First-principles data

According to r2SCAN on r2SCAN+rVV10 geometries, a Cl atom (in ClMoO2; bonded to Mo; accepting an H bond from O) of the adsorbed product of the step O-H* + MoO2Cl2 → O-MoO2Cl* + HCl on hydroxylated monoclinic ZrO2(001), with 7.5 bridging OH per nm² (coverage 0.93 per nm²) (remark: the product may have lower forms) has a Bader charge of Cl (ground state) of -0.58 e, a Bader charge of Cl (with the core hole, counting its charge) of 0.07 e and an adsorbate's gain of Bader electrons with the core hole (which overstates the charge transfer) of 0.26. At the HISS level, F interstitial in amorphous In-Zn-O (In:Zn = 1:2) (site occupied as fluoride at defect charge -1, F lying 1.98 and 2.03 Å from two Zn cations and 2.22 Å from one In, electron chemical potential at the CBM, ½F<sub>2</sub> reference state) (remark: a learned potential made the glass; not checked against measurements; one site in one model) shows a formation energy (charge -1) of -3.65 eV. According to r2SCAN, N on O's site in amorphous In2O3 (at an O site originally bonded to In at 2.12 Å, In at 2.15 Å, In at 2.17 Å, In at 2.47 Å) (remark: a learned potential made the glass; not checked against measurements, and a related check on crystals missed; one site in one model; includes a lasting rearrangement of the glass) has a transition level above valence band (+1/-1) of 1.09 eV. According to PBE0-D3(BJ)//ωB97X-D3(BJ), gaseous WMe3⁻ (triplet, anion of: trimethyltungsten) (remark: the singlet is spin-contaminated, so the true gap is probably about twice this) has an electronic energy of the singlet relative to the triplet of 0.51 eV.